DFT results

With an optimally tuned hybrid (PBE-based, with a spin-orbit correction), we obtain for K$_{3}$Cu$_{3}$P$_{2}$ (space group R$\bar{3}$m) a calculated energy difference ΔE$_{g}$ between the smallest direct and fundamental band gaps using the optimally tuned (OT) hybrid of 0.00 eV. With an optimally tuned hybrid (PBE-based, with a spin-orbit correction), we obtain for HfMoO$_{4}$(SeO$_{3}$) (space group P1) a calculated energy difference ΔE$_{g}$ between the smallest direct and fundamental band gaps using the optimally tuned (OT) hybrid of 0.09 eV. Calculations on RbBF$_{4}$ (space group I4$_{1}$/amd) with an optimally tuned hybrid (PBE-based, with a spin-orbit correction) yield a calculated energy difference ΔE$_{g}$ between the smallest direct and fundamental band gaps using the optimally tuned (OT) hybrid of 0.00 eV. Calculations on MgZnBe$_{4}$N$_{4}$ (space group R3m) with an optimally tuned hybrid (PBE-based, with a spin-orbit correction) yield a calculated energy difference ΔE$_{g}$ between the smallest direct and fundamental band gaps using the optimally tuned (OT) hybrid of 0.65 eV. Calculations on RbLiBeF$_{4}$ (space group P6$_{3}$) with an optimally tuned hybrid (PBE-based, with a spin-orbit correction) yield a calculated energy difference ΔE$_{g}$ between the smallest direct and fundamental band gaps using the optimally tuned (OT) hybrid of 0.04 eV. Calculations on K$_{2}$CuNbS$_{4}$ (space group Fddd) with an optimally tuned hybrid (PBE-based, with a spin-orbit correction) yield a calculated energy difference ΔE$_{g}$ between the smallest direct and fundamental band gaps using the optimally tuned (OT) hybrid of 0.22 eV. Calculations on Li$_{3}$Cu$_{3}$V$_{2}$O$_{8}$ (space group Pm) with an optimally tuned hybrid (PBE-based, with a spin-orbit correction) yield a calculated energy difference ΔE$_{g}$ between the smallest direct and fundamental band gaps using the optimally tuned (OT) hybrid of 0.00 eV. Calculations on LiBF4 (space group Cmcm) with an optimally tuned hybrid (PBE-based) yield a calculated energy difference ΔE$_{g}$ between the smallest direct and fundamental band gaps using the optimally tuned (OT) hybrid of 0.01 eV, a tuned short-range Hartree–Fock exchange fraction of 49.8 % and a spatial spread of the Wannier orbital on which the hybrid functional is tuned of 1.14 Å². With an optimally tuned hybrid (PBE-based, with a spin-orbit correction), we obtain for LiTlZn$_{2}$Te$_{4}$ (space group I$\bar{4}$2m) a calculated energy difference ΔE$_{g}$ between the smallest direct and fundamental band gaps using the optimally tuned (OT) hybrid of 0.04 eV. Calculations on Cs2GaH3 (space group P-3m1) with an optimally tuned hybrid (PBE-based, with a spin-orbit correction) yield a calculated energy difference ΔE$_{g}$ between the smallest direct and fundamental band gaps using the optimally tuned (OT) hybrid of 0.00 eV. With an optimally tuned hybrid (PBE-based, with a spin-orbit correction), we obtain for Ag$_{2}$GaBS$_{4}$ (space group I$\bar{4}$) a calculated energy difference ΔE$_{g}$ between the smallest direct and fundamental band gaps using the optimally tuned (OT) hybrid of 0.13 eV. Calculations on KBaMgF5 (space group P4/nmm) with an optimally tuned hybrid (PBE-based, with a spin-orbit correction) yield a calculated energy difference ΔE$_{g}$ between the smallest direct and fundamental band gaps using the optimally tuned (OT) hybrid of 0.00 eV. With an optimally tuned hybrid (PBE-based, with a spin-orbit correction), we obtain for Th$_{2}$O$_{3}$Se (space group P4/nmm) a calculated energy difference ΔE$_{g}$ between the smallest direct and fundamental band gaps using the optimally tuned (OT) hybrid of 0.01 eV. Calculations on LiNbN$_{2}$ (space group R$\bar{3}$m) with an optimally tuned hybrid (PBE-based, with a spin-orbit correction) yield a calculated energy difference ΔE$_{g}$ between the smallest direct and fundamental band gaps using the optimally tuned (OT) hybrid of 0.44 eV. Calculations on rhombohedral CsGeBr$_{3}$ (space group R3m) with an optimally tuned hybrid (PBE-based, with a spin-orbit correction) yield a calculated energy difference ΔE$_{g}$ between the smallest direct and fundamental band gaps using the optimally tuned (OT) hybrid of 0.00 eV. Calculations on orthorhombic KH$_{2}$PO$_{4}$ with an optimally tuned hybrid (PBE-based) yield a calculated energy difference ΔE$_{g}$ between the smallest direct and fundamental band gaps using the optimally tuned (OT) hybrid of 0.01 eV, a tuned short-range Hartree–Fock exchange fraction of 39.8 % and a spatial spread of the Wannier orbital on which the hybrid functional is tuned of 3.45 Å². Calculations on Rb$_{2}$PdAs$_{2}$ (space group Cmcm) with an optimally tuned hybrid (PBE-based, with a spin-orbit correction) yield a calculated energy difference ΔE$_{g}$ between the smallest direct and fundamental band gaps using the optimally tuned (OT) hybrid of 0.16 eV. With an optimally tuned hybrid (PBE-based, with a spin-orbit correction), we obtain for K2CaZrSe4 (space group C2/m) a calculated energy difference ΔE$_{g}$ between the smallest direct and fundamental band gaps using the optimally tuned (OT) hybrid of 0.13 eV. With an optimally tuned hybrid (PBE-based, with a spin-orbit correction), we obtain for Cs$_{2}$LaReO$_{6}$ (space group Fm$\bar{3}$m) a calculated energy difference ΔE$_{g}$ between the smallest direct and fundamental band gaps using the optimally tuned (OT) hybrid of 0.03 eV. With an optimally tuned hybrid (PBE-based, with a spin-orbit correction), we obtain for I-Cu$_{2}$WS$_{4}$ (space group I$\bar{4}$2m) a calculated energy difference ΔE$_{g}$ between the smallest direct and fundamental band gaps using the optimally tuned (OT) hybrid of 0.33 eV. Calculations on NaBaAs (space group Pnma) with an optimally tuned hybrid (PBE-based, with a spin-orbit correction) yield a calculated energy difference ΔE$_{g}$ between the smallest direct and fundamental band gaps using the optimally tuned (OT) hybrid of 0.00 eV. Calculations on NaY(CO3)2 (space group R-3c) with an optimally tuned hybrid (PBE-based, with a spin-orbit correction) yield a calculated energy difference ΔE$_{g}$ between the smallest direct and fundamental band gaps using the optimally tuned (OT) hybrid of 0.37 eV. With an optimally tuned hybrid (PBE-based), we obtain for orthorhombic NaBF$_{4}$ a calculated energy difference ΔE$_{g}$ between the smallest direct and fundamental band gaps using the optimally tuned (OT) hybrid of 0.25 eV, a tuned short-range Hartree–Fock exchange fraction of 50.0 % and a spatial spread of the Wannier orbital on which the hybrid functional is tuned of 1.15 Å². Calculations on Mg2H(BH4)3 (space group R32) with an optimally tuned hybrid (PBE-based) yield a calculated energy difference ΔE$_{g}$ between the smallest direct and fundamental band gaps using the optimally tuned (OT) hybrid of 0.53 eV, a tuned short-range Hartree–Fock exchange fraction of 53.4 % and a spatial spread of the Wannier orbital on which the hybrid functional is tuned of 1.27 Å². Calculations on BaSrHg$_{2}$O$_{4}$ (space group R$\bar{3}$m) with an optimally tuned hybrid (PBE-based, with a spin-orbit correction) yield a calculated energy difference ΔE$_{g}$ between the smallest direct and fundamental band gaps using the optimally tuned (OT) hybrid of 0.01 eV. With an optimally tuned hybrid (PBE-based, with a spin-orbit correction), we obtain for RbSc(SO4)2 (space group C2/m) a calculated energy difference ΔE$_{g}$ between the smallest direct and fundamental band gaps using the optimally tuned (OT) hybrid of 0.03 eV. Calculations on MgI2 (space group Fd-3m) with an optimally tuned hybrid (PBE-based, with a spin-orbit correction) yield a calculated energy difference ΔE$_{g}$ between the smallest direct and fundamental band gaps using the optimally tuned (OT) hybrid of 0.00 eV. Calculations on scheelite-type NaLaW$_{2}$O$_{8}$ (space group I$\bar{4}$) with an optimally tuned hybrid (PBE-based, with a spin-orbit correction) yield a calculated energy difference ΔE$_{g}$ between the smallest direct and fundamental band gaps using the optimally tuned (OT) hybrid of 0.09 eV. With an optimally tuned hybrid (PBE-based), we obtain for wurtzite BeO (space group P6$_{3}$mc) a calculated energy difference ΔE$_{g}$ between the smallest direct and fundamental band gaps using the optimally tuned (OT) hybrid of 0.00 eV, a tuned short-range Hartree–Fock exchange fraction of 36.7 % and a spatial spread of the Wannier orbital on which the hybrid functional is tuned of 0.81 Å². With an optimally tuned hybrid (PBE-based, with a spin-orbit correction), we obtain for CaAl$_{2}$Te$_{4}$ (space group I422) a calculated energy difference ΔE$_{g}$ between the smallest direct and fundamental band gaps using the optimally tuned (OT) hybrid of 0.31 eV. Calculations on Rb2Te2 (space group P2/m) with an optimally tuned hybrid (PBE-based, with a spin-orbit correction) yield a calculated energy difference ΔE$_{g}$ between the smallest direct and fundamental band gaps using the optimally tuned (OT) hybrid of 0.07 eV. With an optimally tuned hybrid (PBE-based, with a spin-orbit correction), we obtain for Li$_{6}$SrON$_{2}$ (space group R3m) a calculated energy difference ΔE$_{g}$ between the smallest direct and fundamental band gaps using the optimally tuned (OT) hybrid of 0.66 eV.